harmonic transition-state theory on rev-vdW-DF2 gives Zn(C<sub>2</sub>H<sub>5</sub>)–acac bond cleavage in Zn(C<sub>2</sub>H<sub>5</sub>)(acac)*, leaving Zn(C<sub>2</sub>H<sub>5</sub>)* and acac*, on Ru(0001) (acac: acetylacetonate) (remark: this method missed its lab check on barriers) a log10 of the forward rate constant in s⁻¹ (200 °C) of 11.6, a log10 of the forward rate constant in s⁻¹ (300 °C) of 11.8, a log10 of the forward rate constant in s⁻¹ (400 °C) of 12.0, a log10 of the backward rate constant in s⁻¹ (300 °C, per site at unit coverages) of 10.1 and a log10 of the reaction probability per collision from the gas (300 °C) of 0.0.

harmonic transition-state theory on rev-vdW-DF2 predicts that SiH<sub>2</sub>I* dissociation to SiH<sub>2</sub>* + I* at the (321) surface of molybdenum (remark: this method missed its lab check on barriers; the saddle is mainly another motion than the bond's breaking) has a log10 of the forward rate constant in s⁻¹ (200 °C) of 11.0, a log10 of the forward rate constant in s⁻¹ (300 °C) of 11.2, a log10 of the forward rate constant in s⁻¹ (400 °C) of 11.4 and a log10 of the backward rate constant in s⁻¹ (300 °C, per site at unit coverages) of -7.0.